Computed values

[B3LYP-D4/C-PCM] In–P bond cleavage in In(OH)₂(H₂O)-PH₂ (a cluster model of InP) by OH⁻ in aqueous solution, 3 additional explicit water molecules, 1 M etchant, hydrolysis (remark: this method missed its lab check; the metal has fewer neighbors than in many solids, so may react far more easily than its film; the metal may hold too few waters; ωB97M-V's barriers on metals are below measured ones): free-energy increase ΔG at 25 °C between the two states identified by ωB97M-V as setting the barrier = 128.5 kJ/mol
[B3LYP-D4/C-PCM] Si-Si bond oxidation of SiH₃-SiH₃ (silicon cluster model) by HO₂⁻ in aqueous solution, with 4 extra water molecules treated explicitly, 1 mol L⁻¹ etchant, oxidation via a multistep mechanism (remark: this method missed its lab check): free-energy increase ΔG at 25 °C between the two states identified by ωB97M-V as setting the barrier = 60.3 kJ/mol
[B3LYP-D4/C-PCM] B-O bond-breaking step in the acid hydrolysis of borosilicate glass by aqueous H₃O⁺ (cluster model B(OH)₂-OSi(OH)₃), extra explicit waters: 2, etchant: 1 M, mechanism: associative (remark: this method missed its lab check; probably too high, as the hydronium must stay beside the bond): free-energy increase ΔG at 25 °C between the two states identified by ωB97M-V as setting the barrier = 61.6 kJ/mol
[B3LYP-D4/C-PCM] hydrolytic cleavage of the aluminum–nitrogen bond of the AlN model compound Al(NH₂)₂(NH₃)-NHAl(NH₂)₂(NH₃) by H2O in an aqueous medium, extra explicit H2O: 3, medium: pure water, reaction: hydrolysis (remark: this method missed its lab check; the metal has fewer neighbors than in many solids, so may react far more easily than its film; the metal may hold too few waters; ωB97M-V's barriers on metals are below measured ones; forms with a further bridge, which can be much lower, were left out): free-energy increase ΔG at 25 °C between the two states identified by ωB97M-V as setting the barrier = 32.0 kJ/mol
[B3LYP-D4/C-PCM] Si–H bond scission by HF(aq) in the SiH(GeH₃)(OH)–H cluster model of SiGe, extra explicit waters: 3, etchant: 1 M, mechanism: associative (remark: this method missed its lab check): free-energy increase ΔG at 25 °C between the two states identified by ωB97M-V as setting the barrier = 77.6 kJ/mol
[B3LYP-D4/C-PCM] aqueous oxidation of the Si-Si bond of SiH(OH)-SiH2 in the ring SiH(OH)(SiH2)5 (a cluster model of amorphous silicon) by peracetic acid, with 3 extra water molecules treated explicitly, 1 mol L⁻¹ etchant, oxidation via a multistep mechanism (remark: this method missed its lab check): free-energy increase ΔG at 25 °C between the two states identified by ωB97M-V as setting the barrier = 76.3 kJ/mol
[B3LYP-D4/C-PCM] aqueous H₂SO₅ oxidation of the Ge–H bond in the SiGe model cluster GeH₂(SiH₃)–H, 3 additional explicit water molecules, 1 M preassociated etchant, single-step oxidation (remark: this method missed its lab check; B3LYP-D4 and ωB97M-V disagree, so the saddle may be misplaced; ωB97M-V's barriers for Ge and SiGe are far above those from measured etch rates): free-energy increase ΔG at 25 °C between the two states identified by ωB97M-V as setting the barrier = 95.2 kJ/mol
[B3LYP-D4/C-PCM] H₃O⁺-mediated Si–N bond hydrolysis in SiF₃–NHCH₃ (SiCN cluster model) in aqueous solution, extra explicit waters: 3, etchant: 1 M, mechanism: associative (remark: this method missed its lab check; probably too high, as the hydronium must stay beside the bond; ωB97M-V's Si-N barriers are far below those from measured etch rates): free-energy increase ΔG at 25 °C between the two states identified by ωB97M-V as setting the barrier = 59.3 kJ/mol
[B3LYP-D4/C-PCM] aqueous cleavage of the Si-O bond of Si-OH at a corner of the cube Si8O12, whose other corners bear H (a cluster model of SiO2) by water, associative route in pure H₂O, 3 explicit waters in addition to the reactants (remark: this method missed its lab check): free-energy increase ΔG at 25 °C between the two states identified by ωB97M-V as setting the barrier = 95.0 kJ/mol
[B3LYP-D4/C-PCM] Ge-Ge bond cleavage by HF in the germanium cluster model GeH₂(GeH₃)-GeH₃ in water, reactants plus 6 explicit H2O, etchant conc. 1 M, direct non-adduct route (remark: this method missed its lab check; ωB97M-V's barriers for Ge and SiGe are far above those from measured etch rates): free-energy increase ΔG at 25 °C between the two states identified by ωB97M-V as setting the barrier = 166.5 kJ/mol
[B3LYP-D4/C-PCM] aqueous-phase reaction of H2O with Si(SiH₃)(OH)₂-SiH₃ (Si cluster model) that breaks the Si-Si bond, associative route in pure H₂O, 6 explicit waters in addition to the reactants (remark: this method missed its lab check): free-energy increase ΔG at 25 °C between the two states identified by ωB97M-V as setting the barrier = 89.3 kJ/mol
[B3LYP-D4/C-PCM] the aqueous cleavage of the Ta-N bond of TaO(OH)2-NHTaO(OH)2 (a cluster model of the oxidised surface of a nitride of Ta) by HO2⁻ (keeping its O-O bond), 3 further explicit waters, etchant at 1 mol/L, a path on which the metal first binds the new group (remark: this method missed its lab check; the metal has fewer neighbors than in many solids, so may react far more easily than its film; the metal may hold too few waters; ωB97M-V's barriers on metals are below measured ones; forms with a further bridge, which can be much lower, were left out): free-energy increase ΔG at 25 °C between the two states identified by ωB97M-V as setting the barrier = 62.8 kJ/mol
[B3LYP-D4/C-PCM] the aqueous cleavage of the Si-O bond of Si(OH)2-O in the ring Si(OH)2O(SiH2O)3 (a cluster model of SiO2) by HF with HCl, 3 further explicit waters, etchant at 1 mol/L, its parts already together, associative path (remark: this method missed its lab check): free-energy increase ΔG at 25 °C between the two states identified by ωB97M-V as setting the barrier = 62.8 kJ/mol
[B3LYP-D4/C-PCM] aqueous-phase scission of the molybdenum–oxygen bond in MoO₂(OH)-OMoO₂OH (a molecular model for MoO₃) by the F⁻ ion, no added explicit water, 1 mol L⁻¹ etchant, pathway initiated by coordination of the incoming group at the metal (remark: this method missed its lab check; the vibrations don't confirm a saddle; the metal has fewer neighbors than in many solids, so may react far more easily than its film; the metal may hold too few waters; with so few waters the barrier may be far off; ωB97M-V's barriers on metals are below measured ones; forms with a further bridge, which can be much lower, were left out): free-energy increase ΔG at 25 °C between the two states identified by ωB97M-V as setting the barrier = 24.8 kJ/mol
[B3LYP-D4/C-PCM] SiH(OH)₂-SiH₃ silicon model cluster with its Si-Si bond oxidized by H₂O₂ + F⁻ in aqueous solution, 3 extra waters included explicitly, relative to the preassociated etchant at 1 M, multistep oxidation path (remark: this method missed its lab check): free-energy increase ΔG at 25 °C between the two states identified by ωB97M-V as setting the barrier = 57.5 kJ/mol
[B3LYP-D4/C-PCM] hydrolytic cleavage of the tantalum–oxygen bond of the Ta₂O₅ model compound TaO(OH)₂-OTaO(OH)₂ by H2O in an aqueous medium, 1 further explicit water, in pure water, hydrolysis (remark: this method missed its lab check; rough, as its top isn't a saddle; the metal has fewer neighbors than in many solids, so may react far more easily than its film; the metal may hold too few waters; ωB97M-V's barriers on metals are below measured ones; forms with a further bridge, which can be much lower, were left out): free-energy increase ΔG at 25 °C between the two states identified by ωB97M-V as setting the barrier = 43.4 kJ/mol
[B3LYP-D4/C-PCM] the aqueous cleavage of the Mo-O bond of MoO2(OH)-OMoO2OH (a cluster model of MoO3) by HF2⁻, 2 further explicit waters, etchant at 1 mol/L, a path on which the metal first binds the new group (remark: this method missed its lab check; the metal has fewer neighbors than in many solids, so may react far more easily than its film; the metal may hold too few waters; ωB97M-V's barriers on metals are below measured ones; forms with a further bridge, which can be much lower, were left out): free-energy increase ΔG at 25 °C between the two states identified by ωB97M-V as setting the barrier = 21.1 kJ/mol
[B3LYP-D4/C-PCM] F⁻-induced scission of the Sc–O bond of Sc(OH)₂(H₂O)-OSi(OH)₃ (a model cluster for Sc silicate) in water, with 3 extra explicit water molecules and 1 M etchant, route where the new group first attaches to the metal (remark: this method missed its lab check; the metal has fewer neighbors than in many solids, so may react far more easily than its film; the metal may hold too few waters; ωB97M-V's barriers on metals are below measured ones; forms with a further bridge, which can be much lower, were left out): free-energy increase ΔG at 25 °C between the two states identified by ωB97M-V as setting the barrier = 41.8 kJ/mol
[B3LYP-D4/C-PCM] aqueous-phase scission of the silicon–oxygen bond in Si(OH)₂F-OSiH₃ (a molecular model for SiO₂) by the F⁻ ion, 1 M etchant, no further explicit water, associative path (remark: this method missed its lab check; with so few waters the barrier may be far off): free-energy increase ΔG at 25 °C between the two states identified by ωB97M-V as setting the barrier = 68.5 kJ/mol
[B3LYP-D4/C-PCM] oxidation of the Si–Ge bond in the SiGe cluster model SiH₂(GeH₃)-GeH₃ by H₂O₂ in aqueous solution, 1 mol/L etchant, direct one-step oxidation, no extra explicit H2O (remark: this method missed its lab check; ωB97M-V's barriers for Ge and SiGe are far above those from measured etch rates): free-energy increase ΔG at 25 °C between the two states identified by ωB97M-V as setting the barrier = 170.4 kJ/mol
[B3LYP-D4/C-PCM] Si–N bond cleavage in the silicon nitride cluster model Si(NH₂)₂(OH)-N(SiH₃)₂ by F⁻ with NH₄⁺ in aqueous solution, with 3 extra water molecules treated explicitly, 1 mol L⁻¹ preassembled etchant, via an associative pathway (remark: this method missed its lab check; probably overstates the barrier, as another protonated group would leave first; ωB97M-V's Si-N barriers are far below those from measured etch rates): free-energy increase ΔG at 25 °C between the two states identified by ωB97M-V as setting the barrier = 68.8 kJ/mol
[B3LYP-D4/C-PCM] the aqueous oxidation of the Si-H bond of SiH3-H by ClO⁻, 3 further explicit waters, etchant at 1 mol/L, multistep oxidation (remark: this method missed its lab check; only the oxidant's O transfer was searched, and its Cl transfer may be much faster): free-energy increase ΔG at 25 °C between the two states identified by ωB97M-V as setting the barrier = 83.2 kJ/mol